First-principles data

wurtzite aluminium nitride (space group P6_3mc, No. 186), Fe interstitial (Fe_{i}), charge state +3, 1 unpaired electron, free-carrier scattering neglected, directionally averaged / r2SCAN + T-matrix and Boltzmann transport (remark: this method missed its lab check on dopants that give free carriers; the defect's scattering is probably a little low; leaves out scattering by the defect's spin or reorientation) / defect concentration at which κ_latt(300 K) is 10% below its defect-free value 5.7e+18 per cm³ / defect concentration at which κ_latt(300 K) is 50% below its defect-free value 7.4e+19 per cm³
wurtzite gallium mononitride, P interstitial (P_{i}), uncharged defect with 1 unpaired spin, mean over directions / HSE06 (partly with r2SCAN force constants) + T-matrix and Boltzmann transport (remark: the same calculation in r2SCAN missed its lab check; leaves out scattering by the defect's spin or reorientation; from a small supercell, whose images affect the defect strongly) / defect concentration at which κ_latt(300 K) is 10% below its defect-free value 4.7e+18 per cm³ / defect concentration at which κ_latt(300 K) is 50% below its defect-free value 6.7e+19 per cm³
zinc-blende GeSi (space group F-43m), Ir on Si's site, ordered model, charge +1, no free-carrier scattering / HSE06 (partly with r2SCAN force constants) + T-matrix and Boltzmann transport (remark: the same calculation in r2SCAN missed its lab check on dopants that give free carriers; from a small supercell, whose images affect the defect strongly; the real, disordered material conducts heat much less well) / defect concentration at which κ_latt(300 K) is 10% below its defect-free value 8.6e+17 per cm³ / defect concentration at which κ_latt(300 K) is 50% below its defect-free value 2.7e+19 per cm³
cubic zinc telluride, F incorporated on the Te sublattice (F_{Te}), defect charge +1, F in a relaxed off-site position, scattering by free carriers excluded / PBEsol (partly with r2SCAN force constants) + T-matrix and Boltzmann transport (remark: the same calculation in r2SCAN missed its lab check on dopants that give free carriers; the defect's scattering is probably a little low) / defect concentration at which κ_latt(300 K) is 10% below its defect-free value 2.1e+18 per cm³ / defect concentration at which κ_latt(300 K) is 50% below its defect-free value 3.2e+19 per cm³
bixbyite diindium trioxide, Mn incorporated on the In sublattice (Mn_{In}), In site of C2 symmetry, q = +1, 3 unpaired e⁻, no free-carrier scattering / PBEsol (partly with r2SCAN force constants) + T-matrix and Boltzmann transport (remark: the same calculation in r2SCAN missed its lab check on dopants that give free carriers; the defect's scattering is probably a little low; leaves out scattering by the defect's spin or reorientation) / defect concentration at which κ_latt(300 K) is 10% below its defect-free value 1.4e+20 per cm³
rocksalt magnesium monoxide, Re incorporated on the Mg sublattice (Re_{Mg}), defects of charge -1, ignoring scattering from mobile carriers / r2SCAN + T-matrix and Boltzmann transport (remark: this method missed its lab check on dopants that give free carriers; the defect's scattering is probably a little low) / defect concentration at which κ_latt(300 K) is 10% below its defect-free value 1.1e+19 per cm³ / defect concentration at which κ_latt(300 K) is 50% below its defect-free value 1.7e+20 per cm³
zincblende zinc monoselenide (space group F-43m, No. 216), P incorporated on the Se sublattice (P_{Se}), defects of charge -1, ignoring scattering from mobile carriers / PBEsol (partly with r2SCAN force constants) + T-matrix and Boltzmann transport (remark: the same calculation in r2SCAN missed its lab check on dopants that give free carriers; the defect's scattering is probably a little low) / defect concentration at which κ_latt(300 K) is 10% below its defect-free value 1.1e+20 per cm³
monoclinic hafnium(IV) oxide, P incorporated on the O sublattice (P_{O}), O_3c site, defect charge +1, P relaxed to an interstitial-like position next to the vacated site, without scattering by free carriers, averaged over x, y and z / PBEsol (partly with r2SCAN force constants) + T-matrix and Boltzmann transport (remark: the same calculation in r2SCAN missed its lab check on dopants that give free carriers; the defect's scattering is probably a little low; the host's anharmonic force constants fit less well than usual) / defect concentration at which κ_latt(300 K) is 10% below its defect-free value 2.9e+19 per cm³ / defect concentration at which κ_latt(300 K) is 50% below its defect-free value 4.5e+20 per cm³
alpha-aluminum(III) oxide (space group R-3c, No. 167), Zr incorporated on the Al sublattice (Zr_{Al}), uncharged defect with 1 unpaired spin, mean over directions / PBEsol (partly with r2SCAN force constants) + T-matrix and Boltzmann transport (remark: the same calculation in r2SCAN missed its lab check; leaves out scattering by the defect's spin or reorientation; sensitive to a small gap between the defect's levels) / defect concentration at which κ_latt(300 K) is 10% below its defect-free value 1.8e+19 per cm³ / defect concentration at which κ_latt(300 K) is 50% below its defect-free value 3.2e+20 per cm³
3C-carborundum, I incorporated on the C sublattice (I_{C}), defects of charge +1, ignoring scattering from mobile carriers / PBEsol (partly with r2SCAN force constants) + T-matrix and Boltzmann transport (remark: the same calculation in r2SCAN missed its lab check on dopants that give free carriers; the defect's scattering is probably a little low; may not be converged in the phonon mesh; from a small supercell, whose images affect the defect strongly) / defect concentration at which κ_latt(300 K) is 10% below its defect-free value 2.2e+18 per cm³ / defect concentration at which κ_latt(300 K) is 50% below its defect-free value 4e+19 per cm³
BN (space group F-43m), interstitial Ti, neutral / PBEsol (partly with r2SCAN force constants) + T-matrix and Boltzmann transport (remark: the same calculation in r2SCAN missed its lab check; from a small supercell, whose images affect the defect strongly) / defect concentration at which κ_latt(300 K) is 10% below its defect-free value 2.5e+18 per cm³ / defect concentration at which κ_latt(300 K) is 50% below its defect-free value 3.6e+19 per cm³
cubic boron monoarsenide, P interstitial (P_{i}), defects of charge +1, ignoring scattering from mobile carriers / PBEsol (partly with r2SCAN force constants) + T-matrix and Boltzmann transport (remark: the same calculation in r2SCAN missed its lab check on dopants that give free carriers; from a small supercell, whose images affect the defect strongly) / defect concentration at which κ_latt(300 K) is 10% below its defect-free value 4.2e+17 per cm³ / defect concentration at which κ_latt(300 K) is 50% below its defect-free value 4.3e+18 per cm³
wurtzite InN (space group P63mc), vacancy on N's site, charge +1, no free-carrier scattering, averaged over directions / r2SCAN + T-matrix and Boltzmann transport (remark: this method missed its lab check on dopants that give free carriers; the defect's scattering is probably a little low; a lower structure may have been missed; this charge state may not be the stable one) / defect concentration at which κ_latt(300 K) is 10% below its defect-free value 2.4e+18 per cm³ / defect concentration at which κ_latt(300 K) is 50% below its defect-free value 3.8e+19 per cm³
ZnInGaO4 (space group R3m), Nb on Zn's site, ordered model, charge +3, no free-carrier scattering, averaged over directions / r2SCAN + T-matrix and Boltzmann transport (remark: this method missed its lab check on dopants that give free carriers; the defect's scattering is probably a little low; the real, disordered material conducts heat much less well) / defect concentration at which κ_latt(300 K) is 50% below its defect-free value 4.7e+20 per cm³
3C-gallium monophosphide, B interstitial (B_{i}), defects of charge +1, ignoring scattering from mobile carriers / r2SCAN + T-matrix and Boltzmann transport (remark: this method missed its lab check on dopants that give free carriers; the defect's scattering is probably a little low) / defect concentration at which κ_latt(300 K) is 10% below its defect-free value 8.6e+17 per cm³ / defect concentration at which κ_latt(300 K) is 50% below its defect-free value 1.8e+19 per cm³
corundum-type gallium sesquioxide, Si interstitial (Si_{i}), q = +4, without phonon-carrier scattering, orientational average / r2SCAN + T-matrix and Boltzmann transport (remark: this method missed its lab check on dopants that give free carriers; the defect's scattering is probably a little low) / defect concentration at which κ_latt(300 K) is 10% below its defect-free value 2.3e+19 per cm³ / defect concentration at which κ_latt(300 K) is 50% below its defect-free value 3.8e+20 per cm³
gallium(III) antimonide-I, Y incorporated on the Ga sublattice (Y_{Ga}), neutral, Y relaxed off-center, resembling a vacancy-interstitial pair / PBEsol (partly with r2SCAN force constants) + T-matrix and Boltzmann transport (remark: the same calculation in r2SCAN missed its lab check; from a small supercell, whose images affect the defect strongly; the host's gap nearly or wholly closes in this functional) / defect concentration at which κ_latt(300 K) is 10% below its defect-free value 1.2e+18 per cm³ / defect concentration at which κ_latt(300 K) is 50% below its defect-free value 2.6e+19 per cm³